Calculated properties

r²SCAN run on V2CrC6 (P6/mmm, hexagonal), constrained to the V2CrB6 lattice finished: density of states within about 0.2 eV of the Fermi level = 0.624 states/eV per atom, spin polarisation near the Fermi level = 52.62 %, largest spin moment on one atom = 2.264 μB
PBEsol+D3(BJ) run on SiTe2 (I4/mcm, tetragonal) finished: volume = 32.1 Å³/atom
GGA-PBEsol run on Sc2PtGa (P4/mmm, tetragonal) finished: formation energy = -0.94 eV/atom
GW (G₀W₀@HSE06) run on MgGa2SnO6 (P-3m1) finished: theoretical smallest direct gap = 3.242 eV, median energy of the optical transitions = 12.56 eV
HSE06 run on B4BiAsSb2 (Amm2, orthorhombic), +1.6% (001) biaxial strain finished: volume = 17.7 Å³/atom
rVV10 run on C6H6N4O2 (P-1, triclinic) (remark: doubtful) finished: mean electron effective mass = 2.76 m_e
HSE06 run on Ag3Cu (Pmmn, orthorhombic) finished: density of states within about 0.2 eV of the Fermi level = 0.243 states/eV per atom
PBE0-1/3 run on GeSb2Te4 (I-4m2, tetragonal) (remark: doubtful) finished: theoretical band gap = 1.06 eV
rVV10 run on OsO2F4 (P61), +0.5% biaxial strain in the (0001) plane (remark: without LO-TO splitting) finished: highest zone-center phonon frequency = 958 cm-1
GGA-PBEsol run on BaCaAl4Se4Te4 (C222), -0.75% uniaxial strain along [010] finished: hole mass (harmonic mean over directions) = 0.609 m_e, energy relative to the unstrained cell = 0.209 meV/atom, uniaxial stress, positive in tension = -0.291 GPa
HSE06+D3(BJ) run on C10F8N2 (P21/c, monoclinic) (remark: doubtful: it includes the strain energy of another functional's geometry) finished: formation energy = -0.62 eV/atom
PBEsol+DMFT run on HfFe4Zr (F-43m), on the lattice of HfFe4Pd finished: theoretical band gap = 0.00 eV
GGA-PBEsol run on Ba2SrSn2O7 (I4/mmm, tetragonal) finished: formation energy = -2.42 eV/atom
GGA-PBEsol run on Zr2Ti2Ru3N7 (R3m, rhombohedral) finished: volume = 10.1 Å³/atom
MACE-MPA-0 (machine-learned potential) run on ScHfYTi5 (Amm2, orthorhombic) (remark: without LO-TO splitting) finished: highest zone-center phonon frequency = 203 cm-1
TASK run on AlPSSe3 (P1, triclinic) finished: theoretical smallest direct gap = 2.727 eV